DFT results

With MACE-MPA-0 (machine-learned potential), we obtain for BaNi3Zn2 (P6/mmm) a compression modulus of 70 GPa. With GGA-PBEsol, we obtain for ordered Mg0.6Zn0.4O (I4/mmm) a min. optical phonon freq. at Γ (imag. as negative) of 115.1 1/cm, a mean κ_lat (T = 300 K) of 13.07 W/m·K, a κ_L perpendicular to c at room temperature of 14.55 W/m·K and an orientation-averaged phonon thermal conductivity at room temperature for isotopically pure material of 13.34 W/m·K. With HSE, we obtain for MnPtBr6 (R-3) a V/N of 26.9 Å³ per atom. Calculations on NbVCl6 (I4/mmm) with HSE (remark: not the ground state; doubtful) yield a calculated bandgap of 1.37 eV. With GGA-PBEsol, we obtain for ScZrN (P-6m2) a V/N of 15.5 Å³ per atom. With GGA-PBEsol, we obtain for ZrSn6 (Fm-3m) a polycrystalline longitudinal sound velocity of 3.435 km/s, an aggregate shear-wave velocity V_S of 1.444 km/s and an elastic Debye temperature θ_D of 163.9 K. Calculations on TlCdInI6 (P312) with GGA-PBEsol yield an average high-frequency dielectric constant of 5.615 and an orientationally averaged refractive index in the long-wavelength limit of 2.370. With GGA-PBEsol, we obtain for LuTi2AlGa3 (Fmm2) a V/N of 16.9 Å³ per atom.